DFT results

* Cu/Ru(0001) at 80 °C and 100 Pa: PBE lowest swap energy with the first subsurface layer 1.30 eV, O + H reaction barrier 1.08 eV, cleaning time (log10 of the value in seconds) 1.90
* β-copper mercury iodide in I-42m, (101) face: HSE06, with the vacuum from r2SCAN+rVV10 ionisation energy calculated with HSE06 5.91 eV, EA (HSE06, most stable surface) 4.05 eV
* CsW2P2 in I4/mmm, (001) face: PBE surface energy σ 0.2 J m-2
* Ti5Te2S2 in C2/m: r2SCAN+rVV10 V/N 19 A^3/atom